Calculated properties

single P hop via Si⁰-Si²⁺-O (Si(111)/SiO₂ interface, model A, entry no. 70, r(Si-Si) = 2.31 Å, θ(Si-O-Si) = 148°, strain ε = -7.0%) by PET-MAD (a learned potential) → formation energy relative to the atom in crystalline Si 2.20 eV, energy change in the hop 1.75 eV
Cs hopping along NH(for O)-Si⁴⁺-O in amorphous SiO2, model A (around 116: Si-O-Si 154° and 141°) by hybrid DFT (HSE06) → formation energy relative to the atom in crystalline Si -5.14 eV, energy change in the hop 1.34 eV, migration barrier 2.75 eV
one Si atom migrating along the O-Sn-O linkage (Sn in place of Si⁴⁺) around site 1 at the interface of SiO₂ with (110)-oriented silicon (model B, Si-O-Si angles 123° and 124°) by PET-MAD (a learned potential) → formation energy relative to the atom in crystalline Si 2.49 eV, energy change in the hop -2.78 eV
Si hopping along Si³⁺-O-Si⁴⁺ at a Si(110)/SiO2 interface, model A (across 1: Si-O-Si 125°) at -0.1% strain by HSE06 (VASP, on a learned potential's structure) → formation energy relative to the atom in crystalline Si 3.26 eV, energy change in the hop 0.203 eV, migration barrier 0.293 eV
Ga hop across Si-O-Si unit no. 47 (167°), along Si(IV)-O-Si(IV), in SiO₂ glass with an oxygen monovacancy by r2SCAN (VASP, relaxed) → formation energy relative to the atom in crystalline Si 1.84 eV, energy change in the hop 0.800 eV
Ge migration along O–Si⁴⁺–O at the Si(001)/SiO₂ interface (model A, site 18, Si–O–Si angles 144° and 154°) by hybrid DFT (HSE06) → formation energy relative to the atom in crystalline Si 2.91 eV, migration barrier 1.44 eV
Ge hopping along Si⁴⁺-N(for O)-Si⁴⁺ in amorphous SiO2, model G (across 21: Si-O-Si 130°) by r2SCAN (VASP, relaxed) → formation energy relative to the atom in crystalline Si 2.60 eV, migration barrier 0.204 eV
C migration along O–Si⁴⁺–O at the Si(110)/SiO₂ interface (model A, site 4, Si–O–Si angles 128° and 177°) by r2SCAN (CP2K, relaxed, arrangements: 3, mesh: 1) → formation energy relative to the atom in crystalline Si 4.04 eV, energy change in the hop -0.857 eV